Simulation summary

According to optB88-vdW//rev-vdW-DF2, CH<sub>2</sub>CH<sub>2</sub>OH/Ru(0001) precovered with p-cymene at a density of 0.6 nm⁻² (1.59 nm² cell, cymene: p-cymene) (remark: the same calculation in rev-vdW-DF2 missed its lab check on clean surfaces; the clean surface's cell may differ in width) has an adsorption energy difference from the bare surface (positive if weaker) of 0.11 eV.